Computed values

When BaIn6Sn2 (P4/mmm) is calculated with r²SCAN+SOC, the formation energy is -0.18 eV per atom.

When S7SeSn4Zn4 (P3m1) is calculated with rev-vdW-DF2, the formation energy is -0.57 eV per atom.